compound	symmetry	case	functional	net magnetization [μ_B/atom]
Ti$_2$VS$_2$Se$_4$	P3m1, trigonal	+0.75% strain applied along the [1-100] axis	DFT (LDA)	0.09